MgCr5Se8 (I-4m2), Mo substituting for Cr (4-fold site), 1 in 10 by MACE-MPA-0 (machine-learned potential) => substitution energy E_sub 1.5 eV
Mg2RuIn (P63/mmc), (0001) surface, 4.2 Å film by DFT-r2SCAN => average nearest-neighbor distance ⟨d_NN⟩ 2.741 angstrom, extent of the slab's atomic coordinates along the surface normal 2.815 angstrom, separation of the closest pair of atoms 2.668 angstrom
InTeS (No. 63), phosphorus dopant on a tellurium site, 1 out of 12 by WC => density of states within about 0.4 eV of the Fermi energy 0.186 states/eV per atom
Sr8ZnAg (No. 65) by DFT-PBEsol => longitudinal sound velocity v_l (polycrystalline) 2.959 km/s, transverse sound velocity v_t of the polycrystalline aggregate 1.721 km/s, θ_D from elastic constants 163.8 K
L12 Pt3Ag, lithium dopant on a platinum site, 1 out of 24 by DFT-PBEsol => density of states within about 0.4 eV of the Fermi energy 0.879 states/eV per atom
MoGeSi (No. 123) by DFT-PBEsol => elastic constant C33 436.0 GPa, elastic constant C44 180.7 GPa, Poisson's ratio (Voigt–Reuss–Hill average) 0.170, longitudinal sound velocity v_l (polycrystalline) 7.403 km/s, transverse sound velocity v_t of the polycrystalline aggregate 4.668 km/s, θ_D from elastic constants 633.5 K
La2Cu3ZnSn4 (No. 115) by DFT-r2SCAN => spectral reflectance at 589 nm 55.71 %, real refractive index (589 nm) 3.308, imaginary refractive index (589 nm) 3.364, real refractive index (193 nm) 1.109, imaginary refractive index (193 nm) 2.250
Ti2NbRh3 (P4/mmm), (110) surface, 6.2 Å film by PET-MAD-S 1.6 (machine-learned potential) => specific surface energy 2.2 J m-2
BaMg2As2O8 (No. 148), neutral barium vacancy, 52-site supercell, all Δμ = 0 relative to the elemental phases by r2SCAN+D3(BJ)-ATM => energy of formation 12.2 eV
Sr2CaI6, neutral calcium vacancy in a sheet, 45 atoms per supercell by DFT-r2SCAN => electron affinity 5.9 eV
CaMgCu2P2 (No. 164), neutral calcium self-interstitial, 24 atoms per supercell by DFT (LDA) => density of states within about 0.4 eV of the Fermi energy 0.250 states/eV per atom
zircon-type ZrSiO4, carbon dopant on a silicon site, 1 out of 6 by DFT-PBEsol => substitution energy E_sub 5.6 eV
m-lanthanum orthoniobate, vanadium dopant on a niobium site, 1 out of 4 by DFT-r2SCAN (remark: doubtful: it includes the strain energy of another functional's geometry) => substitution energy E_sub 1.4 eV
WCo5Al4 (110) surface (No. 123), thickness t = 7.8 Å by DFT-r2SCAN => vacuum work function 4.8 eV
Ni7Zn (No. 225), iron dopant on a nickel site (next to 12 Ni), 1 out of 28 by PBEsol+DMFT => largest paramagnetic-state d-shell local moment at long times 2.323 μ_B, largest instantaneous d-shell magnetic moment 2.631 μ_B
AgZn2GaO4 (No. 121) by DSH => computed largest spacing between adjacent energy levels near the Fermi level 2.583 eV, computed energy gap between occupied and unoccupied states 2.583 eV
YNi2Al2 (100) surface (No. 139), thickness t = 5.9 Å by HSE12s+SOC => computed band gap E_g 0.0 eV
FeCu4S4 (I-42m) by DFT-PBEsol => magnetization M 0.4 μB/atom
Cd2SnSiAs4 (No. 82) by DFT-PBEsol (remark: without LO-TO splitting) => highest phonon wavenumber at q = 0 (without LO–TO splitting) 369 cm^-1
SrMnNiGe2 (No. 119) by DFT-r2SCAN => density of states within about 0.4 eV of the Fermi energy 0.477 states/eV per atom, spin polarization ratio near the Fermi energy 23.98 %, maximum local spin moment 3.632 μ_B
Ge3Sn3Si2 (No. 8) by rSCAN (remark: doubtful: it includes the strain energy of another functional's geometry) => energy relative to the composition-weighted average of Ge3Si5 and Ge3Sn5 in their I-42m forms 41.60 meV/atom
ZrCu5Al7 (No. 5), neutral copper-on-aluminum antisite (next to 6 Al and 4 Cu), 26-site supercell, all Δμ = 0 relative to the elemental phases by DFT-r2SCAN => energy of formation -0.4 eV
Ag2Al2Se3Te (C2), Sb substituting for Te, 1 in 4 by DFT-PBEsol => substitution energy E_sub 1.5 eV
RuAl2 (Fddd) by r2SCAN+rVV10 (remark: doubtful: it includes the strain energy of another functional's geometry) => formation energy from the elements -0.8 eV atom⁻¹